Calculated properties

monoclinic MnGa2Br6 [#15] by r²SCAN+U+rVV10 → magnetic transition temperature from mean-field theory (MFT) 53 K, T_CW -54 K, magnon bandwidth 5.4 meV, spin-wave velocity along the fastest direction 2.7 km/s, minimum spin-wave velocity 0.38 km/s
rhombohedral Bi2Sb2S3 [#166] by r²SCAN+rVV10 → computed band gap including spin-orbit coupling 0.15 eV
orthorhombic CaGeN2 [#33] by r2SCAN → computed lowest direct bandgap 3.51 eV
monoclinic Sr2ScZrO6 [#14] by r2SCAN → net magnetization 0.084 T, Fermi-level spin polarization -100 %
Eu4OCl6 [P63mc] by r²SCAN+rVV10 shifted to the HSE06 gap → real part of the refractive index at 589 nm with the electric field perpendicular to c 1.93, refractive index along the c axis at 589 nm 1.96
monoclinic BiCm3O3 [#12] by r2SCAN → number of 6s electrons per bismuth atom in filled states 1.6, occupied Bi 6s band centre relative to the VBM -10.87 eV, number of 6p electrons per bismuth atom in filled states 3.8, occupied Bi 6p band centre relative to the VBM -2.24 eV, occupation number n_6d per Cm atom 1.4, centroid of the occupied Cm 6d PDOS (VBM set to zero) -4.77 eV
VRuRh [P63/mmc] by r2SCAN (remark: metallic, and in good metals electrons carry most of the heat) → Pugh's ductility index (B/G) 2.46, longitudinal wave velocity 6.39 km/s, v_t 3.28 km/s, Debye-averaged speed of sound 3.68 km/s, Debye temperature 460 K, amorphous limit of the lattice thermal conductivity 1.3 W m-1 K-1
Mg2Cu2Si [C2/c] by r2SCAN → imaginary part of the interband dielectric function at 0.5 eV 74, imaginary part of the interband dielectric function at 0.75 eV 52, imaginary part of the interband dielectric function at 1 eV 38, imaginary part of the interband dielectric function at 1.25 eV 36, imaginary part of the interband dielectric function at 1.5 eV 30, imaginary part of the interband dielectric function at 2 eV 24
orthorhombic LaCuSi2 [#63] by r2SCAN → number of 5d electrons per lanthanum atom in filled states 2.4, lanthanum 5d band centre (filled states only, Fermi level at zero) -2.89 eV, number of 4f electrons per lanthanum atom in filled states 0.2, lanthanum 4f band centre (filled states only, Fermi level at zero) -2.07 eV, number of 3d electrons per copper atom in filled states 9.7, copper 3d band centre (filled states only, Fermi level at zero) -3.81 eV
monoclinic Cs2CeY2S6 [#12] by r²SCAN+rVV10 → energy offset between the first and second valence bands 0.00 eV
tetragonal Ca5Pt4Au [#123] by r2SCAN → imaginary part of the interband dielectric function at 3 eV 5.0, imaginary part of the interband dielectric function at 5 eV 4.1
ScPdAg [Cmcm] by r2SCAN → maximum ρλ over the transport axes 22.5 ×10⁻¹⁶ Ω m²